1. monoclinic Cs2BaCd2Se4 (C2/m, monoclinic): WC calculated smallest direct gap 1.426 eV